the gas-phase reaction TaF4(NEt2) → TaF4(NHEt) + C2H4 | ωB97M-V//PBE0-D3(BJ) (remark: not checked against measurements) | enthalpy of reaction at 298 K 74.6 kJ/mol | ΔG$_{r}$ at 298 K and 1 bar 24 kJ/mol | ΔG$_{r}$ at 500 K and 1 bar -12 kJ/mol | ΔG$_{r}$ at 700 K and 1 bar -48 kJ/mol
N-covered Cu(111) at a coverage of 4.6 N atoms/nm², starting from the clean surface, 0.66 nm² cell | rev-vdW-DF2//r²SCAN+rVV10 (remark: a rebuilt layer, which a real surface needn't reach; r2SCAN+rVV10 missed its lab check on level shifts) | WF 5.32 eV | modification-induced work function change, ΔΦ 0.26 eV
clean Ru(0001) surface, reaction HfCpCl3 → C5H4Cl3Hf* + H* (by C-H scission; HfCpCl3 = trichloro(cyclopentadienyl)hafnium) at a full inhibitor layer of acetylacetone (enol) (bound by Hacac → C5H7O2* + ½ H2; 2.5 per nm²), 1.57 nm² cell | optB88-vdW//r²SCAN+rVV10 (remark: not checked against measurements; the inhibitors move aside, over an unknown barrier) | E$_{TS}$ − E(separated reactants) 0.08 eV | surface reaction barrier starting from the adsorbed state 0.94 eV | ΔE$_{TS}$, inhibited minus uninhibited surface, each at its best site 1.80 eV | ΔE$_{rxn}$ (separated reactants → adsorbed products) -0.77 eV
5-atom Pd nanocluster on the hydroxylated α-Al$_{2}$O$_{3}$(0001) surface carrying 15.3 bridging OH per nm², lowest form found, unreacted with the surface | rev-vdW-DF2 (remark: the same calculation in r2SCAN+rVV10 missed its lab check; may include a change of the surface itself) | E$_{detach}$ (one atom to an isolated adatom) 1.35 eV
Co in P63/mmc, free-standing 2.97 nm thick (0001) film, 15 atomic layers, 300 K, current along [11-20] | RPBE on rescaled PBEsol geometries (remark: not checked against measurements) | ballistic-limit G/W (chemical potential shift Δμ = -0.2 eV) 40.5 G₀/nm | ballistic-limit G/W (chemical potential shift Δμ = -0.1 eV) 41.0 G₀/nm | ballistic-limit G/W (chemical potential shift Δμ = +0.1 eV) 43.3 G₀/nm | ballistic-limit G/W (chemical potential shift Δμ = +0.2 eV) 45.6 G₀/nm
ZnInGaO4 in R3m, interstitial H, ordered model, charge +1, no free-carrier scattering, averaged over directions | HSE06 (partly with r²SCAN force constants) + T-matrix and Boltzmann transport (remark: the same calculation in r2SCAN missed its lab check on dopants that give free carriers; the defect's scattering is probably a little low; the real, disordered material conducts heat much less well; rough, as an atom is too loosely held to be harmonic) | phononic thermal conductivity at 300 K with 1 × 10¹⁷ defects per cubic centimeter 25.4 W/m·K | κ$_{ph}$ (T = 300 K, n$_{def}$ = 1 × 10¹⁸ cm⁻³) 25.3 W/m·K | phonon contribution to the thermal conductivity at 300 K with 1 × 10¹⁹ defects per cm³ 24.2 W/m·K | phononic thermal conductivity at 300 K with 1 × 10²⁰ defects per cubic centimeter 19.2 W/m·K | κ$_{lat}$(300 K) at a defect concentration of 1×10²¹ cm⁻³ 10.4 W/m·K
the reaction SiH2N(CH3)2* → N(CH3)2* + SiH2* on Mo(111) | RPBE//rev-vdW-DF2 (remark: not checked against measurements) | reaction energy with each species adsorbed separately 0.06 eV
Ir in Fm-3m, free-standing 1.16 nm thick (100) film, 6 atomic layers, with 6.7 H atoms/nm² adsorbed in an ordered layer on the top face | PBEsol + non-self-consistent spin-orbit coupling on rescaled r²SCAN geometries | DOS at E$_{F}$ per conductor atom 0.996 states/(eV atom)
zirconium-alloyed rutile TiO$_{2}$ containing 2 Zr in place of Ti per 8 formula units, one quasi-random cell, stress-free, space group P1, the ideal rutile cell's axes a ≤ b | DFT (PBEsol) (remark: the same calculation in r2SCAN+rVV10 missed its lab check; the cell is polar, so this may be a frozen ferroelectric's response; undoped rutile TiO2 comes out much too soft) | soft-mode frequency along the a axis 59 cm-1 | soft phonon frequency for polarization along b 48 cm-1 | polar soft-mode frequency ω$_{SM}$ along c 165 cm-1 | soft-mode fraction of the ionic dielectric constant along a 0.21 | b-axis soft-mode contribution normalized to the b-axis ionic dielectric constant 0.37 | proportion of the ionic dielectric response along c arising from the soft phonon 0.21
the reaction hfac* + HI* → Hhfac* + I* on Rh(111), Hhfac: hexafluoroacetylacetone (enol), hfac: hexafluoroacetylacetonate | optB88-vdW//rev-vdW-DF2 (remark: the same calculation in rev-vdW-DF2 missed its lab check; a lower minimum lies just before the saddle; the top lies below the separated reactants or products) | E$_{a}$ relative to separately adsorbed reactants -0.10 eV
gas-phase dissociative ionization e⁻ + Ga(NEt2)2 → Ga(NEt2) + NEt2⁺ (rearranged) + 2 e⁻ | PBE0-D3(BJ)//ωB97X-D3(BJ) (remark: not checked against measurements) | 0 K thermochemical limit for the reaction 6.15 eV
gas-phase EI fragmentation pathway PF$_{2}$Cl + e⁻ → PF$_{2}$ + Cl⁺ + 2e⁻ | CCSD(T)//ωB97X-D3(BJ) (remark: not checked against measurements) | 0 K thermochemical limit for the reaction 16.56 eV
the aqueous cleavage of the Si-N bond of Si(NH2)2F-NHSiH3 (a cluster model of silicon nitride) by H2O2 (keeping its O-O bond), 3 further explicit waters, etchant at 1 mol/L, associative path | LC-ωPBE-D3(BJ)/SMD//B3LYP-D4 (remark: this method missed its lab check) | relative free energy of the product complex (PC) at 25 °C, with the sum of the isolated reactants set to zero -30.6 kJ/mol
gaseous BH(NH3)⁺, doublet, cation of: amminehydridoboron | ωB97X-D3(BJ) | zero-point vibrational energy (ZPVE) 1.326 eV | ω$_{min}$ (harmonic) 123 cm-1 | max. harmonic vib. freq. 3477 cm-1
supported Al_4 cluster on bare GaAs(110), lowest form found, unreacted with the surface | r²SCAN+rVV10 (remark: this method missed its lab check; may include a change of the surface itself; an atom lies within the surface; the flat form isn't level) | E$_{detach}$ (one atom to an isolated adatom) 1.29 eV
Cr substituting for Mo in free-standing monolayer MoSi$_{2}$N$_{4}$ | hybrid DFT (HSE06) | preferred charge state when the Fermi level lies at the middle of the band gap 0.00 e | q$_{max}$ (stable charge states) 0.00 e | stable charge state, min. -1 e